| compound | space group | system | method | remark | result |
|---|---|---|---|---|---|
| AlAs (aluminum arsenide) | F-43m | perfect 0° (screw) dislocation, Burgers vector 1/2⟨110⟩, line along ⟨110⟩, core structure: shuffle set, in the middle of a six-membered ring, dipole array with cores 20 Å apart | r2SCAN | the same calculation in HSE06 missed its lab check | highest occupied level relative to the bulk VBM (bulk band gap 1.81 eV) 0.25 eV; energy of the lowest empty state with respect to the top of the bulk valence band, at a bulk energy gap of 1.81 eV 1.66 eV |
| low-cristobalite SiO2(101) with 4.9 single silanol groups per square nanometre | - | reaction O-WCl4* + H2O2 → O-WCl3(OOH)* + HCl (co-reactant's ligand exchange; following O-H* + WCl5 → O-WCl4* + HCl; the grafted W is bonded to one O and one OH of the surface), cell cross-section 1.63 nm² parallel to the surface | r2SCAN+rVV10 | the saddle may be that of another motion | ΔZPE‡ (transition state minus adsorbed state) -0.14 eV; ZPE contribution to the saddle-point energy relative to the separated reactants -0.09 eV |
| GaAlSb2 | P-4m2 | Si on Al's site, an ordered alloy, in the growth that favours it most, with chemical potentials relative to the elements of 0 eV for Si and -0.48 eV for Al | r2SCAN+rVV10 with HSE06 band edges + a hydrogenic model with r2SCAN's band mass | not converged with the cell's size; not checked against measurements | formation energy E_f of the defect with charge 0 for a Fermi level at the top of the valence band 1.16 eV |
| amorphous In-Zn oxide (In:Zn = 1:1) | - | O atom (bonded to 1 In and 3 Zn; 3.00 Å from the defect) at an O vacancy holding two H (charge +2; as one H on metal and a hydroxyl; the missing O was bonded to 3 In; nearest metals In at 1.9 Å, In at 2.3 Å, In at 2.7 Å, Zn at 3.3 Å and Zn at 3.4 Å) | r2SCAN | such values missed their lab check; a learned potential made the glass; includes a lasting rearrangement of the glass | ¹⁷O QCC (C_Q) -2.19 MHz; asymmetry parameter of the nuclear quadrupole interaction 0.60 |